First-principles data

hexagonal La2O3 (space group P-3m1), Br on O's site, on the 1a site with 6 La + 6 O neighbours at a mean 2.94 Å by HSE (remark: this charge state isn't settled) => nearest-neighbor Br-La distance (charge state -1) 2.93 Å, bromine displacement from the lattice site in the -1 charge state 0.00 Å